Compound; Case; Functional; Remark; Result
O3 on a GaAs(110) slab terminated by one OH per top Ga atom and one H per top As atom; molecularly adsorbed at 0.74 per nm²; HSE06-D3//r²SCAN+rVV10; "not checked against measurements; the surface is metastable, as it has a lower form; at best metastable, as a reacted form is lower in r2SCAN+rVV10; a bond of the surface opens"; adsorption energy, defined as E(adsorbate/surface) − E(surface) − E(free adsorbate) -1.64 eV
α-cristobalite SiO2(101) slab with 4.9 single Si–OH groups per square nanometer of surface; "reaction O-ZnMe* + NH3 → O-Zn(NH2)* + CH4 (co-reactant's ligand exchange; following O-H* + ZnMe2 → O-ZnMe* + CH4; the grafted Zn is bonded to one O of the surface), cell area 1.63 nm²"; r²SCAN+rVV10; not checked against measurements; "energy change on reactant adsorption (adsorbed minus separated) -0.97 eV; final-state energy with the by-product desorbed, referenced to the isolated reactants -0.30 eV; final-state energy with the by-product desorbed, referenced to the isolated reactants (best site found) -0.64 eV; net energy change for adsorption plus surface reaction, starting from separated reactants and excluding product desorption -0.44 eV; E_des of the gas-phase product 0.14 eV"
interstitial H near the interface of orthorhombic Hf0.5Zr0.5O2(100) on amorphous Al2O3; 0.1 Å into the amorphous Al2O3 from interface 1, bonded to 1 O at charge +1, bonded to 2 Al at charge -1, Fermi level at the VBM of orthorhombic Hf0.5Zr0.5O2, against H2 molecules; HISS; "one site in one model; its depth differs with its charge; not checked against measurements"; defect formation energy in charge state -1 5.71 eV
4H-SiC; N substitutional on C next to an O substitutional on C, hh configuration (hexagonal C site + hexagonal C site), total magnetic moment 0 μB for q = +3 and 1 μB for q = +2; r²SCAN; "the pair isn't bound at some charges; such values missed their lab check"; "E_rel (q = +3, from the q = +2 geometry) 1.10 eV; S_HR in charge state +3, from the geometry of charge state +2 22; effective vibrational energy ħΩ of the charge +3 state along the +3/+2 configuration coordinate 48 meV; E_rel (q = +2, from the q = +3 geometry) 0.46 eV; S_HR in charge state +2, from the geometry of charge state +3 9.0; effective vibrational energy ħΩ of the charge +2 state along the +3/+2 configuration coordinate 44 meV"